Calculated properties

wurtzite-type GaN with boron substituted on 4.17% of the cation sites, (0001) film, +2% epitaxial strain, one Ga46B2N48 SQS supercell, single-domain state by r2SCAN (remark: not checked against measurements) => stiffness coefficient C11 332 GPa, stiffness coefficient C12 103 GPa, stiffness coefficient C13 89 GPa, stiffness coefficient C33 370 GPa, stiffness coefficient C44 103 GPa
wurtzite-type Al0.75Sc0.25N with boron substituted on 12.5% of the cation sites, zero external stress, random alloy modelled by one Al30Sc12B6N48 SQS, no domain walls by HSE06 (remark: not checked against measurements) => stiffness coefficient C11 306 GPa, stiffness coefficient C12 145 GPa, stiffness coefficient C13 128 GPa, stiffness coefficient C33 228 GPa, stiffness coefficient C44 110 GPa
polar orthorhombic (Pca21) ZrO2 with 6.25% Ce on the cation sites, the dopants filling adjacent cation planes in turn, normal to the b axis, fully relaxed Zr30Ce2O64 supercell, single-domain, x_1 along the long axis and x_3 along P, with P referenced to fluorite by r2SCAN+rVV10 (remark: not checked against measurements) => stiffness coefficient C11 364 GPa, stiffness coefficient C22 380 GPa, stiffness coefficient C33 364 GPa, stiffness coefficient C23 126 GPa, stiffness coefficient C13 110 GPa, stiffness coefficient C12 146 GPa
polar Pca2₁ Hf0.75Zr0.25O2 containing Ba on 3.12% of cation sites together with compensating O-site vacancies on 1.56% of O sites, σ = 0, Hf23Zr8BaO63 SQS (one configuration), monodomain, direction 1 = longest axis, direction 3 = +P defined from the fluorite structure by r2SCAN (remark: not checked against measurements) => stiffness coefficient C11 356 GPa, stiffness coefficient C22 370 GPa, stiffness coefficient C33 375 GPa, stiffness coefficient C23 120 GPa, stiffness coefficient C13 103 GPa, stiffness coefficient C12 131 GPa